{"formula": "triclinic Pt2VS6 (platinum vanadium sulfide)", "sg": "P-1", "xc": "r2SCAN+rVV10", "E_form [eV atom⁻¹]": -0.59}
{"formula": "monoclinic C8H16N2S4", "sg": "P2_1/c", "xc": "r2SCAN+rVV10", "E_form [eV atom⁻¹]": -0.09}
{"formula": "rhombohedral SrNi3Zn6 intermetallic", "sg": "R3m", "xc": "r2SCAN", "E_form [eV atom⁻¹]": -0.15}
{"formula": "ZrTa2Nb6", "sg": "C2/m", "xc": "r2SCAN", "E_form [eV atom⁻¹]": 0.04}
{"formula": "tetragonal Zr2AuGa intermetallic", "sg": "P4/mmm", "xc": "r2SCAN", "E_form [eV atom⁻¹]": -0.54}
{"formula": "tetragonal Ba2RuZn4 intermetallic", "sg": "I4/mmm", "xc": "r2SCAN", "E_form [eV atom⁻¹]": -0.12}
{"formula": "C13H17FO2", "sg": "C2", "xc": "r2SCAN+rVV10", "E_form [eV atom⁻¹]": -0.24}
{"formula": "RbYF4", "sg": "Cmcm", "xc": "r2SCAN", "E_form [eV atom⁻¹]": -3.94}
{"formula": "orthorhombic BaAu5In2 intermetallic", "sg": "Pnma", "xc": "r2SCAN", "E_form [eV atom⁻¹]": -0.49}
{"formula": "ScMgZrCu", "sg": "P4mm", "xc": "r2SCAN", "E_form [eV atom⁻¹]": -0.06}
{"formula": "MgMn2Au9", "sg": "P4/mmm", "xc": "r2SCAN", "E_form [eV atom⁻¹]": -0.26}
{"formula": "UTeBr", "sg": "Pmmn", "xc": "r2SCAN+rVV10", "E_form [eV atom⁻¹]": -1.30}